monoclinic HfTa3Si2Ge2 (Pm, no. 6) was studied in DFT-LDA (remark: doubtful: it includes the strain energy of another functional's geometry), where its ΔEf equals -0.4 eV per atom.
trigonal Sn6SSeTe4 (P-3m1, no. 164) was studied in r2SCAN meta-GGA, where its ΔEf equals -0.3 eV per atom.
Within PET-OMAD-S (machine-learned potential), SbS2 (C2/m) (started as C2/m) (remark: doubtful: it includes the strain energy of another functional's geometry) is found to have a ΔEf of -0.2 eV per atom.
Within PET-MAD-S 1.6+D3(BJ) (machine-learned potential), triclinic C4H4AlI3N2 (P-1, no. 2) is found to have a ΔEf of -0.3 eV per atom.
Within r²SCAN+D3(BJ), tetragonal Nb8Rh (I4/mmm, no. 139) is found to have a ΔEf of -0.2 eV per atom.
Within MACE-MPA-0+D3(BJ) (machine-learned potential), monoclinic SnSSe (Pm, no. 6) is found to have a ΔEf of -0.5 eV per atom.
Within r2SCAN meta-GGA, orthorhombic lead dioxide (Pnma, no. 62) is found to have a ΔEf of -0.9 eV per atom. When PbO2 (β, tetragonal, P42/mnm) is measured, the formation enthalpy is -276.6 kJ/mol (298 K).
Within DFT (PBEsol), monoclinic Ba2Ag2ZrSe4S (Cm, no. 8) is found to have a ΔEf of -1.3 eV per atom.
monoclinic LaAg2Zn (C2/c, no. 15) was studied in AM05 (remark: doubtful: it includes the strain energy of another functional's geometry), where its ΔEf equals -0.2 eV per atom.
Within PET-OMat-S (machine-learned potential), orthorhombic MoFeB2 (Pnma, no. 62) is found to have a ΔEf of -0.3 eV per atom.
Within vdW-DF2, tetragonal Zr8In4GaSn3 (I4/mmm, no. 139) (remark: doubtful: it includes the strain energy of another functional's geometry) is found to have a ΔEf of -0.1 eV per atom.
rhombohedral In4AlN4Sb (R3m, no. 160) was studied in DFT-LDA (remark: doubtful: it includes the strain energy of another functional's geometry), where its ΔEf equals -0.4 eV per atom.
Within r2SCAN meta-GGA, Mg7SnO8 (R-3m) is found to have a ΔEf of -2.7 eV per atom.
cubic SrAu4Sn (F-43m, no. 216) was studied in DFT (PBEsol), where its ΔEf equals -0.4 eV per atom.
Within DFT (PBEsol), TlGeSbBr6 (P312) is found to have a ΔEf of -0.8 eV per atom.
Within MACE-MPA-0 (machine-learned potential), trigonal Ta5Mo (P-3m1, no. 164) is found to have a ΔEf of 0.0 eV per atom.